DFT results

amorphous InGaZnO4 (cooled at 3 K/ps), O atom (bonded to 2 In and 2 Ga at 2.01 to 2.34 Å), defect-free, quenched sample 8 by LAK on r2SCAN geometries (remark: such values missed their lab check; a learned potential made the glass) -> ¹⁷O C_Q -1.66 MHz
amorphous SiO2, one NO molecule, at one cell's bottleneck, in a ring of 8 Si and 8 O atoms, centred 2.04 Å from the nearest atom of the undisturbed glass, closest contact N to O 2.47 Å by r2SCAN+rVV10 (remark: a learned potential made the glass; the search can miss sites where the gas takes an electron or reacts) -> jump length across the barrier 6.2 angstrom, maximum net displacement of a glass atom in the jump over the barrier 0.2 angstrom
monoclinic HfO2 [P21/c], Mn migration by the interstitial mechanism, path: the lowest for long-range travel along one line, charge +2 by HSE06 (remark: a change of spin could lower the barrier; the supercell may bias an open shell's anisotropy; not checked against measurements) -> lowest principal value of the migration dipole tensor, P_saddle − ⟨P_ground⟩ with the ground state averaged over its orientations (positive when it dilates the lattice) 0.8 eV, second-largest eigenvalue of the migration dipole tensor P_sad − ⟨Pgs⟩, ground state averaged over its orientations, positive sign for dilation 8.1 eV, max. principal value of the migration dipole tensor, transition state minus orientational average of the ground state (> 0 for expansion) 18.7 eV
bare Mo(110) surface, reaction HfCl4 → HfCl3* + Cl* at a full inhibitor layer of ethanol (bound by EtOH → C2H5O* + ½ H2; 5.9 per nm²), less one molecule per cell,, 1.54 nm² cell, gas at 10 Pa by transition-state theory on rev-vdW-DF2//r2SCAN+rVV10 (remark: not checked against measurements; from a constrained structure, not a true saddle; its electronic state is in doubt; the inhibitors move aside, over an unknown barrier; the reference layer relaxed to a lower form; the top may be a constrained point on the way into the layer; with estimated vibrations) -> log10 of the rate constant from the adsorbed state in s⁻¹ at 250 °C 6.0
exit-channel complex of the gas-phase MoO2I2 + AlH3 → MoH(O)2I + AlH2I ligand exchange, singlet by r2SCAN-D4//ωB97X-D3(BJ) (remark: not checked against measurements) -> H(298 K) − ΣH(free reactants, 298 K) -148.3 kJ/mol
Ru [P6_3/mmc], B interstitial defect, under 1 bar each of B2H6 and H2, if no compound forms by r2SCAN (remark: this method missed its lab check on heats of solution; beyond the dilute limit, so only a formal value) -> log10 of the boron solubility (atoms per host atom) at 400 °C -1.8, log10 of the boron solubility (atoms per host atom) at 800 °C 0.8
amorphous Ga-Zn oxide (Ga:Zn = 5:1), Ga atom (bonded to 5 O at 1.85 to 2.13 Å), defect-free, quenched sample 1 by r2SCAN with semicore states (remark: such values missed their lab check; a learned potential made the glass) -> quadrupole interaction constant C_Q of the ⁷¹Ga nucleus 13.3 MHz